At the r2SCAN level, the (110) surface of Nb36PtSi23 (space group Pmm2) shows a surface energy σ of 2.2 J/m^2.

At the r2SCAN+rVV10 level, the (210) surface of La4Zn2O (space group Fd-3m) shows a surface energy σ of 1.1 J/m^2.

According to r2SCAN, the (201) surface of BaSr4O5 (space group C2/m) has a surface energy σ of 0.7 J/m^2.

At the r2SCAN+rVV10 level, intermetallic SmCo4Sn6 (110) (space group I-42m) shows a surface energy σ of 1.3 J/m^2.

At the r2SCAN level, BaO6SnTe (2-1-12) (space group P312) shows a surface energy σ of 0.9 J/m^2.

At the r2SCAN level, the (103) surface of calcium copper zinc germanide CaCuZnGe2 (space group I-4m2) shows a surface energy σ of 0.8 J/m^2.

At the r2SCAN level, the (10-1) surface of Sb5Se5S2 (space group C2/m) shows a surface energy σ of 0.1 J/m^2.

At the r2SCAN level, CaN10Si7 (100) (space group Pc) shows a surface energy σ of 1.6 J/m^2.

At the r2SCAN level, intermetallic NpNi4Pt (111) (space group F-43m) shows a surface energy σ of 1.7 J/m^2.

At the r2SCAN level, the (111) surface of Ca16VSi7O32 (space group P1) shows a surface energy σ of 0.9 J/m^2.

According to r2SCAN, intermetallic Fe3Co4Al (310) (space group Im-3m) has a surface energy σ of 2.9 J/m^2.

According to r2SCAN, intermetallic Ag4In3 (112) (space group I4/mmm) has a surface energy σ of 0.6 J/m^2.